{"formula": "AgZn2GaS4", "sg": "I-42m", "case": "(102) surface", "xc": "r2SCAN+rVV10", "E_surf [J m⁻²]": 0.65}
{"formula": "HfRuBi", "sg": "F-43m", "case": "(211) surface", "xc": "r2SCAN meta-GGA", "E_surf [J m⁻²]": 1.24}
{"formula": "CaPd4P3 (calcium palladium phosphide)", "sg": "Pnma, #62", "case": "(410) surface plane", "xc": "r2SCAN meta-GGA", "E_surf [J m⁻²]": 0.81}
{"formula": "K4UO5", "sg": "P-1", "case": "(-111) surface", "xc": "r2SCAN meta-GGA", "E_surf [J m⁻²]": 0.44}